DFT results

1. gaseous YCp2H⁺, doublet, rearranged, cation of: bis(cyclopentadienyl)hydridoyttrium: ωB97X-D3(BJ) Y Hirshfeld charge 0.77 e, Hirshfeld spin on Y 0.29